Crystal & Symmetry & Theory & Result \\
\hline
orthorhombic Ba$_3$Au$_3$P$_2$ & Cmcm & r2SCAN+rVV10 & unscreened Drude plasma frequency ħω_p 1.62 eV; minimum unscreened plasma energy over polarizations 0.73 eV; lowest bulk plasmon energy 10.73 eV; interband threshold energy E$_{ib}$ 0.38 eV; total solar absorptance of an opaque surface 61 %; visible light transmission (VLT) through a 10 nm film 30 % \\
W2PdPt8 & C2/m & r²SCAN & unscreened Drude plasma frequency ħω_p 3.64 eV; minimum unscreened plasma energy over polarizations 2.82 eV; plasmonic FOM (−Re ε/Im ε) at 633 nm 0.35; total solar absorptance of an opaque surface 30 %; visible light transmission (VLT) through a 10 nm film 14 %; width of the hyperbolic frequency range 0.00 eV \\
tetragonal Pd$_4$Au$_3$Sb & I4/mmm & r²SCAN & unscreened Drude plasma frequency ħω_p 5.42 eV; minimum unscreened plasma energy over polarizations 4.70 eV; plasmonic FOM (−Re ε/Im ε) at 633 nm 0.28; total solar absorptance of an opaque surface 37 %; visible light transmission (VLT) through a 10 nm film 26 %; width of the hyperbolic frequency range 0.00 eV \\
tetragonal Ti$_4$FeCo$_5$ & P4/mmm & r²SCAN & unscreened Drude plasma frequency ħω_p 3.83 eV; lowest bulk plasmon energy 15.90 eV; total solar absorptance of an opaque surface 47 %; visible light transmission (VLT) through a 10 nm film 19 %; width of the hyperbolic frequency range 0.00 eV; average interband contribution to Im(ε) in the 800–2500 nm range 22 \\
cubic Ti$_5$Re$_{24}$ & I$\bar{4}$3m & r²SCAN & unscreened Drude plasma frequency ħω_p 1.69 eV; total solar absorptance of an opaque surface 38 %; visible light transmission (VLT) through a 10 nm film 11 %; average interband contribution to Im(ε) in the 800–2500 nm range 51 \\
monoclinic MoPt$_4$Cu & C2/m & r²SCAN & unscreened Drude plasma frequency ħω_p 5.20 eV; minimum unscreened plasma energy over polarizations 3.80 eV; plasmonic FOM (−Re ε/Im ε) at 633 nm 0.25; total solar absorptance of an opaque surface 29 %; visible light transmission (VLT) through a 10 nm film 11 %; width of the hyperbolic frequency range 0.00 eV \\
orthorhombic ScTeS & Cmcm & r2SCAN+rVV10 & unscreened Drude plasma frequency ħω_p 3.75 eV; minimum unscreened plasma energy over polarizations 1.42 eV; lowest bulk plasmon energy 1.60 eV; photon-energy span of the clear window above the plasmon 0.00 eV; total solar absorptance of an opaque surface 63 %; visible light transmission (VLT) through a 10 nm film 51 % \\
tetragonal U$_2$SbO$_2$ & I4/mmm & r²SCAN & unscreened Drude plasma frequency ħω_p 1.39 eV; lowest bulk plasmon energy 15.57 eV; total solar absorptance of an opaque surface 63 %; visible light transmission (VLT) through a 10 nm film 48 %; average interband contribution to Im(ε) in the 800–2500 nm range 13 \\
hexagonal Zr$_4$C$_2$BiSb & P$\bar{6}$m2 & r²SCAN & unscreened Drude plasma frequency ħω_p 4.94 eV; minimum unscreened plasma energy over polarizations 3.14 eV; lowest bulk plasmon energy 18.12 eV; plasmonic FOM (−Re ε/Im ε) at 633 nm 0.15; total solar absorptance of an opaque surface 43 %; visible light transmission (VLT) through a 10 nm film 31 % \\
tetragonal BaIrPdIn$_2$ & P4/nmm & r²SCAN & unscreened Drude plasma frequency ħω_p 4.02 eV; minimum unscreened plasma energy over polarizations 3.00 eV; lowest bulk plasmon energy 10.51 eV; plasmonic FOM (−Re ε/Im ε) at 633 nm 0.36; total solar absorptance of an opaque surface 39 %; visible light transmission (VLT) through a 10 nm film 31 % \\
tetragonal Pd$_9$Si$_2$Sb & P4/mmm & r²SCAN & unscreened Drude plasma frequency ħω_p 3.03 eV; minimum unscreened plasma energy over polarizations 2.70 eV; lowest bulk plasmon energy 14.47 eV; plasmonic FOM (−Re ε/Im ε) at 633 nm 0.08; total solar absorptance of an opaque surface 38 %; visible light transmission (VLT) through a 10 nm film 13 % \\
monoclinic Mg$_4$Ir$_2$In$_5$ & P2/m & r²SCAN & unscreened Drude plasma frequency ħω_p 4.94 eV; minimum unscreened plasma energy over polarizations 4.46 eV; lowest bulk plasmon energy 11.40 eV; plasmonic FOM (−Re ε/Im ε) at 633 nm 0.75; total solar absorptance of an opaque surface 26 %; visible light transmission (VLT) through a 10 nm film 20 % \\
tetragonal VRh$_4$Pt$_4$ & I4/mmm & r²SCAN & unscreened Drude plasma frequency ħω_p 5.51 eV; minimum unscreened plasma energy over polarizations 5.37 eV; plasmonic FOM (−Re ε/Im ε) at 633 nm 0.82; total solar absorptance of an opaque surface 22 %; visible light transmission (VLT) through a 10 nm film 10 %; width of the hyperbolic frequency range 0.00 eV \\
tetragonal CuAl$_2$ & I4/mmm & r²SCAN & unscreened Drude plasma frequency ħω_p 10.28 eV; minimum unscreened plasma energy over polarizations 10.16 eV; lowest bulk plasmon energy 16.35 eV; plasmonic FOM (−Re ε/Im ε) at 633 nm 1.8; total solar absorptance of an opaque surface 14 %; visible light transmission (VLT) through a 10 nm film 19 % \\
MgRhZn & Amm2 & r²SCAN & unscreened Drude plasma frequency ħω_p 4.88 eV; minimum unscreened plasma energy over polarizations 3.95 eV; lowest bulk plasmon energy 14.64 eV; plasmonic FOM (−Re ε/Im ε) at 633 nm 0.28; total solar absorptance of an opaque surface 41 %; visible light transmission (VLT) through a 10 nm film 29 % \\
W12SiB6 & Im-3 & r²SCAN & unscreened Drude plasma frequency ħω_p 2.66 eV; total solar absorptance of an opaque surface 42 %; visible light transmission (VLT) through a 10 nm film 18 %; average interband contribution to Im(ε) in the 800–2500 nm range 49 \\
orthorhombic ScRu$_6$Al$_5$ & Immm & r²SCAN & unscreened Drude plasma frequency ħω_p 5.13 eV; minimum unscreened plasma energy over polarizations 4.72 eV; lowest bulk plasmon energy 20.36 eV; plasmonic FOM (−Re ε/Im ε) at 633 nm 0.57; total solar absorptance of an opaque surface 36 %; visible light transmission (VLT) through a 10 nm film 52 % \\
CaLa6Mg5 & Cmmm & r²SCAN & unscreened Drude plasma frequency ħω_p 2.23 eV; minimum unscreened plasma energy over polarizations 1.85 eV; lowest bulk plasmon energy 10.13 eV; plasmonic FOM (−Re ε/Im ε) at 633 nm 0.61; total solar absorptance of an opaque surface 38 %; visible light transmission (VLT) through a 10 nm film 31 % \\
ZrCo3Si2 & P6/mmm & r²SCAN & unscreened Drude plasma frequency ħω_p 4.71 eV; minimum unscreened plasma energy over polarizations 2.88 eV; lowest bulk plasmon energy 9.62 eV; total solar absorptance of an opaque surface 43 %; visible light transmission (VLT) through a 10 nm film 24 %; width of the hyperbolic frequency range 0.21 eV \\
monoclinic Pd$_7$ZnBi$_2$As$_2$ & C2/m & r²SCAN & unscreened Drude plasma frequency ħω_p 4.28 eV; minimum unscreened plasma energy over polarizations 2.58 eV; plasmonic FOM (−Re ε/Im ε) at 633 nm 0.66; total solar absorptance of an opaque surface 32 %; visible light transmission (VLT) through a 10 nm film 23 %; width of the hyperbolic frequency range 0.00 eV \\
tetragonal Sc$_5$NiGa$_4$ & P4/mmm & r²SCAN & unscreened Drude plasma frequency ħω_p 3.38 eV; minimum unscreened plasma energy over polarizations 2.84 eV; lowest bulk plasmon energy 14.16 eV; total solar absorptance of an opaque surface 43 %; visible light transmission (VLT) through a 10 nm film 22 %; width of the hyperbolic frequency range 0.00 eV \\
monoclinic Cu$_8$Au$_2$Si & C2/m & r²SCAN & unscreened Drude plasma frequency ħω_p 6.85 eV; minimum unscreened plasma energy over polarizations 6.61 eV; plasmonic FOM (−Re ε/Im ε) at 633 nm 1.4; total solar absorptance of an opaque surface 23 %; visible light transmission (VLT) through a 10 nm film 38 %; width of the hyperbolic frequency range 0.00 eV \\
tetragonal Ba$_2$Pd$_4$InGa$_3$ & P$\bar{4}$m2 & r²SCAN & unscreened Drude plasma frequency ħω_p 4.66 eV; minimum unscreened plasma energy over polarizations 3.40 eV; lowest bulk plasmon energy 11.02 eV; plasmonic FOM (−Re ε/Im ε) at 633 nm 0.96; total solar absorptance of an opaque surface 32 %; visible light transmission (VLT) through a 10 nm film 39 % \\
ZrCuZn & P63/mmc & r²SCAN & unscreened Drude plasma frequency ħω_p 4.86 eV; minimum unscreened plasma energy over polarizations 3.11 eV; lowest bulk plasmon energy 14.71 eV; plasmonic FOM (−Re ε/Im ε) at 633 nm 0.25; total solar absorptance of an opaque surface 38 %; visible light transmission (VLT) through a 10 nm film 19 % \\